DFT results

* Co<sub>2</sub>Fe<sub>2</sub>PdPtNi<sub>2</sub> (space group P2/m): PET-OMat-S (machine-learned potential) formation energy referenced to the P2/m phases of CoFePdNi and CoFePtNi -0.792 meV atom⁻¹